DFT results

We ran r²SCAN ΔSCF on a Ga atom (neighbours O at 1.84, 1.89 and 1.90 Å; H at 1.62 Å; nearest metal Ga at 3.01 Å; 1.62 Å from the defect) at an O vacancy holding two H (charge +2; as one H on metal and a hydroxyl; the missing O was bonded to 1 In, 2 Ga and 1 Zn; nearest metals Ga at 1.8 Å, Ga at 2.3 Å, In at 2.4 Å, Zn at 2.8 Å and Ga at 3.4 Å) in amorphous mixed oxide of indium, gallium and zinc in the atomic proportions 2:3:1 (remark: not checked against measurements; a learned potential made the glass; without the cell's charged background, about 0.2 eV higher per unit of positive charge) and found that its E$_{B}$(Ga 2p) − ⟨E$_{B}$(Ga 2p, defect-free film)⟩ is -0.04 eV.

When a Ga atom (neighbours O at 1.81, 1.86, 1.94 and 2.18 Å; H at 1.68 Å; nearest metal Ga at 2.95 Å; 1.68 Å from the defect) at an O vacancy holding two H (charge +2; as one H on metal and a hydroxyl; the missing O was bonded to 3 Ga; nearest metals Ga at 1.9 Å, Ga at 2.0 Å, Ga at 2.1 Å, Zn at 3.0 Å and Ga at 3.1 Å) in amorphous GaZnO_x (Ga/Zn = 5/1) is calculated with HSE06 ΔSCF on r²SCAN geometries (remark: not checked against measurements; a learned potential made the glass; without the cell's charged background, about 0.2 eV higher per unit of positive charge), the E$_{B}$(Ga 2p) − ⟨E$_{B}$(Ga 2p, defect-free film)⟩ is 0.33 eV.

We ran HSE06 ΔSCF on a Ga atom (bonded to 1 H at 1.77 Å, 3 N at 1.98 to 2.09 Å and 1 O at 2.04 Å; bonded to the added H; 0.7 Å into the GaN from the interface at the Ga face (0001) of GaN) at interstitial H (charge -1; 0.1 Å into the amorphous Al2O3 from the interface at the Ga face (0001) of GaN) in a stack of Al$_{2}$O$_{3}$-on-GaN heterostructure with (0001) substrate orientation (remark: atoms' shifts narrowly missed their lab check; one small model of the interface; the glass has partly ordered) and found that its Ga 2p core-level shift relative to the same atom in the defect-free structure is -0.83 eV.

We ran PBEsol ΔSCF on HSE06 geometries on a Ga atom (bonded to 3 N at 1.92 to 1.93 Å; 2.0 Å from the defect's centre; 5.9 Å into the GaN from the interface at the Ga face (0001) of GaN) at an N vacancy (charge +1; 6.0 Å into the GaN from the interface at the N face (000-1) of GaN) in a stack of slab of GaN with Si$_{3}$N$_{4}$-covered polar faces (remark: atoms' shifts narrowly missed their lab check; one small model of the interface) and found that its Ga 2p core-level shift relative to the same atom in the defect-free structure is 0.52 eV, its initial-state term of ΔE$_{B}$(Ga 2p) relative to the same atom in the defect-free model is 0.93 eV and its final-state component of the Ga 2p CLS vs. the same atom in the defect-free cell is -0.41 eV.

We ran LAK ΔSCF on r²SCAN geometries on a Ga atom (neighbours O at 1.85, 1.88, 1.94 and 1.95 Å; H at 1.77 Å; nearest metal Ga at 2.93 Å; 1.77 Å from the defect) at interstitial H (charge -1; as H on metal; nearest metals Ga at 1.8 Å, In at 2.1 Å, In at 2.3 Å, In at 3.0 Å and Ga at 3.3 Å) in amorphous InGaO_x (In/Ga = 1/1) (remark: not checked against measurements; a learned potential made the glass; usually not the lowest form at this charge; without the cell's charged background, about 0.2 eV higher per unit of positive charge) and found that its E$_{B}$(Ga 2p) − ⟨E$_{B}$(Ga 2p, defect-free film)⟩ is -0.47 eV.

We ran r²SCAN ΔSCF on the metal atom (of those within 4 Å) whose 1s level changes most at an O vacancy (charge +2) in amorphous Ga-Zn oxide (Ga:Zn = 2:1) (remark: not checked against measurements; a learned potential made the glass; without the cell's charged background, about 0.2 eV higher per unit of positive charge; some sites include a lasting rearrangement of the glass) and found that its average Ga 2p chemical shift at 22 gallium sites from the mean gallium binding energy in the defect-free film is 0.56 eV, its minimum Ga 2p core-level binding-energy shift over 22 Ga sites (relative to the Ga mean in the defect-free film) is -0.18 eV, its Ga 2p BE shift vs. the defect-free film's Ga mean (highest of 22 sites occupied by Ga) is 1.08 eV, its average Zn 2p chemical shift at 12 zinc sites from the mean zinc binding energy in the defect-free film is 0.48 eV, its minimum Zn 2p core-level binding-energy shift over 12 Zn sites (relative to the Zn mean in the defect-free film) is -0.42 eV and its Zn 2p BE shift vs. the defect-free film's Zn mean (highest of 12 sites occupied by Zn) is 1.08 eV.

When a Ga atom (with a share of the trapped electrons; neighbours O at 1.88, 1.90 and 1.94 Å; nearest metal Ga at 2.55 Å; 1.68 Å from the defect) at an O vacancy (charge 0; the missing O was bonded to 2 In and 2 Ga; nearest metals Ga at 1.6 Å, Ga at 1.7 Å, In at 2.6 Å, In at 2.8 Å and Ga at 3.4 Å) in amorphous In-Ga oxide (In:Ga = 2:1) is calculated with LAK ΔSCF on r²SCAN geometries (remark: not checked against measurements; a learned potential made the glass; includes a lasting rearrangement of the glass), the E$_{B}$(Ga 2p) − ⟨E$_{B}$(Ga 2p, defect-free film)⟩ is 0.04 eV.

When a Ga atom (with a share of the trapped electrons; neighbours O at 1.86, 1.87 and 2.00 Å; nearest metal Ga at 2.47 Å; 1.52 Å from the defect) at an O vacancy (charge 0; the missing O was bonded to 3 Ga; nearest metals Ga at 1.5 Å, Ga at 1.7 Å, Ga at 2.5 Å, Ga at 3.3 Å and Ga at 3.5 Å) in amorphous mixed oxide of indium, gallium and zinc in the atomic proportions 1:4:1 is calculated with LAK ΔSCF on r²SCAN geometries (remark: not checked against measurements; a learned potential made the glass), the E$_{B}$(Ga 2p) − ⟨E$_{B}$(Ga 2p, defect-free film)⟩ is -0.43 eV.

We ran HSE06 ΔSCF on r²SCAN geometries on a Ga atom (neighbours O at 1.79, 1.87, 1.99 and 2.24 Å; H at 1.63 Å; nearest metal Ga at 2.80 Å; 1.63 Å from the defect) at an O vacancy holding one H (charge +1; as H on metal; the missing O was bonded to 3 Ga; nearest metals Ga at 1.7 Å, Ga at 1.9 Å, Ga at 2.2 Å, In at 3.2 Å and Ga at 3.7 Å) in amorphous InGaO_x (In/Ga = 1/2) (remark: not checked against measurements; a learned potential made the glass; includes a lasting rearrangement of the glass; without the cell's charged background, about 0.2 eV higher per unit of positive charge) and found that its E$_{B}$(Ga 2p) − ⟨E$_{B}$(Ga 2p, defect-free film)⟩ is 0.13 eV.

We ran LAK ΔSCF on r²SCAN geometries on a Ga atom (neighbours O at 1.83, 1.84 and 1.85 Å; H at 1.52 Å; nearest metal Ga at 2.97 Å; 1.52 Å from the defect) at an O vacancy with one H 3.1 Å away (charge -1; as H on metal; the missing O was bonded to 1 In, 2 Ga and 1 Zn; the metals nearest to the vacant site are Zn at 1.6 Å, In at 2.0 Å, Ga at 2.3 Å, In at 3.2 Å and Ga at 3.4 Å) in underdense amorphous InGaZnO$_{4}$ of density 5.24 g/cm³ (remark: not checked against measurements; a learned potential made the glass; it may ionize in a larger cell; metals trap two of the electrons, and in HSE06 such forms are almost never as stable as charge +1; without the cell's charged background, about 0.2 eV higher per unit of positive charge) and found that its E$_{B}$(Ga 2p) − ⟨E$_{B}$(Ga 2p, defect-free film)⟩ is -0.51 eV.